{"compound": "a-SiO2 with 4.1 surface OH sites per nm²", "system": "band of the C-H stretch of CH3 bonded to N (the higher in wavenumber of 2 such; 3 modes per cell) at the reacting site after the step O-H* + SiMe2(NMe2)2 → O-SiMe(NMe2)2* + CH4, A_cell = 1.5 nm²", "method": "rev-vdW-DF2", "remark": "such values missed their lab check in r2SCAN+rVV10; one small patch, and a learned potential made the glass; the product may have lower forms", "harmonic wavenumber (intensity-weighted mean) [cm-1]": 2960}
{"compound": "baddeleyite-type HfO2", "system": "C–Mg complex (C_O–Mg_Hf), charge +2, at a 3-fold site of O, C1 symmetry, local vibrational mode: the 2nd highest of 3, mainly a stretch of O-C", "method": "PBEsol at r²SCAN's lattice", "remark": "its lab check passed, but had no case like this", "harmonic wavenumber [cm-1]": 1112}
{"compound": "clean Si(001)-2×1", "system": "gain peak (mostly the Si-H stretch of SiH2 bonded to two Si) in the infrared difference spectrum (after less before, reacting groups only, field normal to the surface, 20 cm-1 line width) of the step Si2H6(g) → Si2H5* + H* (at the two atoms of one dimer (bare Si and bare Si)), 2.4 nm² cell", "method": "r²SCAN+rVV10", "remark": "the product may have lower forms", "harmonic wavenumber [cm-1]": 2178}
{"compound": "β-Si3N4", "space_group": "P6_3/m, #176", "system": "C–P complex (C_Si–P_Si), charge 0, C1 symmetry, local vibrational mode: the highest of 4, mainly a stretch of N-P", "method": "PBEsol at r²SCAN's lattice", "harmonic wavenumber [cm-1]": 1265}
{"compound": "otherwise H-covered Ge(110)", "system": "band of the bend of GeH bonded to three Ge (2 modes per cell) at the reacting site before the step PH3(g) → PH2* + H* (at two bonded surface atoms (bare Ge and bare Ge)), 1.4 nm² cell", "method": "DFT-PBEsol", "harmonic wavenumber (intensity-weighted mean) [cm-1]": 545}
{"compound": "4H-SiC", "system": "As–Mg complex (As_Si–Mg_Si), 4H polytype, charge +1, Cs symmetry, local vibrational mode: the 2nd highest of 4, mostly of atoms other than the defect's Mg, in a phonon gap", "method": "HSE06 at r²SCAN's lattice", "remark": "its lab check passed, but had no case like this", "harmonic wavenumber [cm-1]": 681}
{"compound": "a-Al2O3 with 7.2 surface OH sites per nm²", "system": "band of the Al-O stretch of OH bonded to Al (mixed with the bend of OH bonded to Al; the 3rd highest in wavenumber of 3 such; one mode per cell), A_cell = 1.1 nm²", "method": "rev-vdW-DF2", "remark": "such values missed their lab check in r2SCAN+rVV10; one small patch, and a learned potential made the glass; less sure, as it couples to atoms that were held", "harmonic wavenumber [cm-1]": 656}
{"compound": "Al1 N1", "system": "H interstitial defect, charge +1, C3v symmetry, local vibrational mode: the only one, mainly a stretch of N-H", "method": "PBEsol at r²SCAN's lattice", "harmonic wavenumber [cm-1]": 3457}
{"compound": "bixbyite In2O3", "space_group": "Ia-3, #206", "system": "O-site C, charge +2, C1 symmetry, local vibrational mode: the highest of 3, mainly a stretch of O-C", "method": "RPBE at r²SCAN's lattice", "remark": "its lab check passed, but had no case like this", "harmonic wavenumber [cm-1]": 1404}
{"compound": "adsorbate-free Ru(0001)", "system": "gain peak (mostly the antisymmetric C-H stretch of CH3 bonded to N; the lower in wavenumber of 2 such) in the infrared difference spectrum (after less before, reacting groups only, field normal to the surface, 20 cm-1 line width) of the step Hf(NMe2)4 → Hf(NMe2)3* + NMe2*, A_cell = 1.0 nm²", "method": "r²SCAN+rVV10", "remark": "such values missed their lab check in r2SCAN+rVV10; the product may have lower forms", "harmonic wavenumber [cm-1]": 2992}
{"compound": "Ga1 N1", "system": "Li–Li complex (Li_Ga–Li_i), charge -1, Cs symmetry, local vibrational mode: the 3rd highest of 9 found about its light atoms, mostly of atoms other than the defect's Li and Li, in a phonon gap", "method": "RPBE at r²SCAN's lattice", "remark": "its lab check passed, but had no case like this; further local modes may be missing", "harmonic wavenumber [cm-1]": 517}
{"compound": "Hf1 O4 Zr1", "space_group": "Pc, #7", "system": "H–H complex (H_i–H_i), polar orthorhombic phase, Hf and Zr in alternate (001) planes, charge 0, C1 symmetry, local vibrational mode: the 2nd highest of 4, a rattling of H2 mixed with its rotation, which is far from harmonic", "method": "HSE06 at r²SCAN's lattice", "harmonic wavenumber [cm-1]": 1175}